r2SCAN+rVV10 and r2SCAN predicts that ZnBeTe2 in Cm has a largest shear thickness coupling k2 of 0.3 %, a largest clamped film e31f of 0.10 C/m² and a largest harvesting figure of 0.13 GPa.
r2SCAN+U and HSE06 predicts that Sr6Mn5O15 in R32 has a largest shear thickness coupling k2 of 0.4 %, a largest clamped film e31f of 0.26 C/m² and a largest harvesting figure of 0.52 GPa.
DFT (r2SCAN) predicts that MgZn7Se8 in F-43m has a largest shear thickness coupling k2 of 0.0 %, a largest clamped film e31f of 0.03 C/m² and a largest harvesting figure of 0 GPa.
r2SCAN+U and HSE06 predicts that CaLaCrTaO6 in Pc has a largest shear thickness coupling k2 of 0.5 %, a largest clamped film e31f of 0.38 C/m² and a largest harvesting figure of 0.75 GPa.
r2SCAN+rVV10 and r2SCAN predicts that TeS in P1 has a largest shear thickness coupling k2 of 47.1 %, a largest clamped film e31f of 1.13 C/m² and a largest harvesting figure of 7.7 GPa.
r2SCAN and PBEsol+U predicts that NiAsF in P21 has a largest shear thickness coupling k2 of 0.4 %, a largest clamped film e31f of 0.47 C/m² and a largest harvesting figure of 0.47 GPa.
r2SCAN and HSE06 gives Na6CoSe4 in P63mc a largest shear thickness coupling k2 of 6.5 %, a largest clamped film e31f of 0.36 C/m² and a largest harvesting figure of 1.6 GPa.
DFT (r2SCAN) gives Na4Al3Ge3O12Cl in P-43n a largest shear thickness coupling k2 of 3.0 %, a largest clamped film e31f of 0.21 C/m² and a largest harvesting figure of 0.99 GPa.
PBEsol+U predicts that BaMnF4 in Cmc21 has a largest shear thickness coupling k2 of 7.0 %, a largest clamped film e31f of 0.66 C/m² and a largest harvesting figure of 3.6 GPa.
DFT (r2SCAN) gives HfPtSn in F-43m a largest shear thickness coupling k2 of 0.0 %, a largest clamped film e31f of 0.00 C/m² and a largest harvesting figure of 0 GPa.
DFT (r2SCAN) predicts that Ga4AsP3 in P-43m has a largest shear thickness coupling k2 of 0.4 %, a largest clamped film e31f of 0.17 C/m² and a largest harvesting figure of 0.3 GPa.
DFT (r2SCAN) predicts that Yb4OCl6 in P63mc has a largest shear thickness coupling k2 of 0.2 %, a largest clamped film e31f of 0.08 C/m² and a largest harvesting figure of 0.08 GPa.
r2SCAN and HSE06 predicts that α-cupric nitrate has a largest shear thickness coupling k2 of 1.5 %, a largest clamped film e31f of 0.17 C/m² and a largest harvesting figure of 0.77 GPa.
r2SCAN+rVV10 and r2SCAN gives Te2SeO7 in Pmn21 a largest shear thickness coupling k2 of 2.8 %, a largest clamped film e31f of 0.41 C/m² and a largest harvesting figure of 1.3 GPa.
r2SCAN+rVV10 and HSE06 predicts that Sr2MnAs2 in Cmc21 has a largest shear thickness coupling k2 of 8.2 %, a largest clamped film e31f of 0.71 C/m² and a largest harvesting figure of 3.9 GPa.
r2SCAN+rVV10 and r2SCAN gives Th3Bi4 in I-43d a largest shear thickness coupling k2 of 0.6 %, a largest clamped film e31f of 0.34 C/m² and a largest harvesting figure of 0.35 GPa.